## K₂N₄O₃ (Pca2₁, orthorhombic)
DFT-HSE06 results
calculated band gap: 3.26 eV

## Mg₆NbO₈ (Cmmm, orthorhombic)
DFT-r2SCAN results
ρ: 4.00 g cm⁻³
decomposition energy (negative if stable): 109 meV atom⁻¹
crystal binding energy relative to isolated atoms: 5.47 eV atom⁻¹

## Cl₂MgP₂Si₂ (R3̄m, rhombohedral), temperature: 300
Boltzmann equation in r²SCAN+rVV10 results
average lattice thermal conductivity at 300 K from the Boltzmann transport equation with r2SCAN: 28.77 W/(m K)
lattice thermal conductivity along the least conductive direction at 300 K (BTE, r2SCAN): 1.23 W/(m K)
lattice thermal conductivity anisotropy κ_max/κ_min at 300 K (dispersion-corrected r2SCAN): 34.6
fraction of the phonon thermal conductivity carried by interband tunneling at 300 K (r2SCAN BTE): 0.00 %

## O₆Sn₂Zr (Cmmm, orthorhombic), temperature: 300
DFT-r2SCAN results
lattice thermal conductivity along the most conductive direction at 300 K (BTE, r2SCAN): 33.36 W/(m K)
average LTC at 300 K excluding isotope scattering, from r2SCAN Boltzmann transport calculations: 25.54 W/(m K)
four-phonon contribution to the total scattering rate of heat-carrying phonons at 300 K (BTE, r2SCAN): 4.7 %
phonon MFP at 50% of cumulative κ_L at 300 K from the Boltzmann transport equation with r2SCAN: 57.0 nm
κ_ph,a (300 K, r2SCAN BTE): 19.85 W/(m K)
lattice thermal conductivity along the b axis at 300 K (BTE, r2SCAN): 21.20 W/(m K)

## Ag₂As₂Si (I4̄2d, tetragonal)
DFT-HSE06 results
calculated band gap: 0.55 eV

## Th3As4 (I-43d), carriers: holes
a thermal average over PBEsol's bands (fitted to HSE06's, with spin-orbit coupling) results
hole conductivity effective mass (HSE06 bands): 0.483 m₀

## AsCaScSe (R3m, rhombohedral)
DFT-r2SCAN results
ρ: 4.25 g cm⁻³
decomposition energy (negative if stable): 108 meV atom⁻¹
crystal binding energy relative to isolated atoms: 4.73 eV atom⁻¹

## Ag₂BeSe₃SiTe (P1, triclinic)
DFT-r2SCAN results
magnetization M: 0.00 Bohr magnetons per atom

## LaO(O2) (Cmcm)
r²SCAN+rVV10 results
ρ: 5.86 g cm⁻³
decomposition energy (negative if stable): 43 meV atom⁻¹
crystal binding energy relative to isolated atoms: 5.57 eV atom⁻¹

## LuHfZnGa3Al10 (P4mm)
phonons alone in r²SCAN, at 300 K results
electron λ_mfp (300 K, r2SCAN): 12.2 nm

## ZnAu2GeS4 (P-4), temperature: 300
Boltzmann equation in PET-MAD, on a structure that the potential relaxed and DFT didn't results
coherence fraction κ_C/κ_L at 300 K (MLIP, BTE): 2.64 %
τ_4ph⁻¹/τ_tot⁻¹ for heat-carrying phonons at T = 300 K (machine-learned potential, Boltzmann equation): 10.9 %
MLIP-BTE mean free path Λ_50 at 50% thermal conductivity accumulation at 300 K: 17.8 nm
a-axis lattice thermal conductivity at 300 K (BTE, machine-learned potential): 1.72 W/(m K)
BTE-calculated LTC along the b axis at 300 K using a machine-learning force field (MLFF): 1.72 W/(m K)
lattice thermal conductivity along [001] at 300 K obtained by solving the BTE with MLIP force constants: 4.05 W/(m K)

## Ir₃Si₂ (P3̄m1, trigonal)
DFT-r2SCAN results
G: 115 GPa
elastic modulus (E): 302 GPa